First-principles data

| Crystal | Symmetry | Method | Remark | net magnetic moment μ [Bohr magnetons per atom] | observed |
|---|---|---|---|---|---|
| CoPb2CsO6 | P-31m | r2SCAN+rVV10 | - | 0.0 | - |
| BeB3P3O13 | P1 | DFT (r2SCAN) | - | 0.0 | - |
| Ni4CoYSi3 | Cmcm | DFT (r2SCAN) | - | 0.0 | - |
| TiCu4Se4 | R3m | DFT-PBE | - | 0.0 | - |
| Bi4Ca5Ra | P-3m1 | r2SCAN+rVV10 | - | 0.0 | - |
| Fe2O3 | P-3m1 | r2SCAN+U | - | 0.8 | Fe2O3 (γ, spinel with vacant octahedral sites, Fd-3m): saturation moment per atom 0.495 μB (per Fe8/3O4 formula unit) |
| GaO2H | Cm | DFT (r2SCAN) | - | 0.0 | - |
| Hg2GeO4 | Fddd | r2SCAN+U | - | 0.0 | - |
| Cr3K2F9 | Amm2 | r2SCAN+U | - | 0.0 | - |
| RbP3O8 | P1 | DFT (r2SCAN) | - | 0.0 | - |
| BeNi6MnTe | Amm2 | r2SCAN+rVV10 | the magnetic order is undecided | 0.7 | - |
| Zn2TlNaS4 | R-3m | DFT (r2SCAN) | - | 0.0 | - |
| SnMgNd2O6 | P21/c | DFT (r2SCAN) | 4f moments left out | 0.0 | - |
| FeCrF6 | P21/c | hybrid DFT (HSE06) | - | 0.0 | - |
| BiBr3 | P213 | DFT-PBE | - | 0.0 | - |
| Pb2TlKS3 | P21/m | r2SCAN+rVV10 | - | 0.0 | - |
| CdAgLaSb2 | P3m1 | r2SCAN+rVV10 | - | 0.0 | - |
| SiF4 | I-43m | DFT-PBE | - | 0.0 | - |
| LiRh3Pb2 | P6/mmm | DFT (r2SCAN) | - | 0.0 | - |
| AgCsO2 | Cmcm | r2SCAN+rVV10 | - | 0.0 | - |
| Ba2BiCuSe4 | Cmc21 | r2SCAN+rVV10 | - | 0.0 | - |
| Ga6Fe4Mn2Sc | Immm | DFT (r2SCAN) | - | 1.0 | - |
| CdTl2GeTe4 | I-42m | DFT (r2SCAN) | - | 0.0 | - |
| LiNa5Sb2 | P4/nmm | r2SCAN+rVV10 | - | 0.0 | - |